Simulation summary

With r2SCAN meta-GGA, we obtain for Ni<sub>9</sub>TiSc<sub>2</sub> (space group #123) a site-projected magnetic moment of Sc of -0.06 μB and a site-projected magnetic moment of Ti of -0.10 μB.
With r2SCAN shifted to the HSE06 gap, we obtain for Pd<sub>2</sub>FrO<sub>3</sub> (space group #166) a refractive index at 589 nm (E ⊥ c) of 2.77 and a RI at 589 nm (along c) of 2.17.
Calculations on Al<sub>8</sub>TaHf<sub>3</sub> (space group #160) with r2SCAN meta-GGA yield an imaginary part of the interband dielectric function at 3 eV of 18 and an imaginary part of the interband dielectric function at 5 eV of 11.
With HSE06 hybrid DFT, we obtain for VRb<sub>2</sub>I<sub>4</sub>Cl<sub>2</sub> (space group #12) a theoretical energy band gap of 1.13 eV.
Calculations on KCu2TcCl8 (space group P-1) with r2SCAN+rVV10 yield an average electron effective mass of 12.00 m_e.
With r2SCAN meta-GGA, we obtain for PdNbTa<sub>2</sub> (space group #123) a Fermi-level DOS including spin-orbit effects of 0.92 per eV per atom.
Calculations on Pd<sub>3</sub>Rb<sub>2</sub>P<sub>2</sub> (space group #5) with r2SCAN+rVV10 yield a mean net atomic charge of Rb from Bader analysis of 0.76 e, a mean net atomic charge of Pd from Bader analysis of -0.26 e and a mean net atomic charge of P from Bader analysis of -0.37 e.
With HSE06 hybrid DFT, we obtain for CuMg14VO16 (space group Pmmm) a max. abs. magnetic moment per V atom (within atomic spheres) of 1.80 μB and a max. abs. magnetic moment per Cu atom (within atomic spheres) of 0.32 μB.